Computed values

## second transition state in the aqueous cleavage of the Si-P bond of SiH2(OH)-PH2 (a cluster model of phosphorus-doped silicon) by NH2O⁻, 3 further explicit waters, etchant at 1 mol/L, associative path; at this point: Si-P breaks
ωB97M-V/SMD//B3LYP-D4 results
Wiberg bond index (WBI) for the Si-P bond to the departing group: 0.20
q_IAO(central Si): 1.30 e
charge of the departing P atom in the intrinsic atomic orbital basis: -0.71 e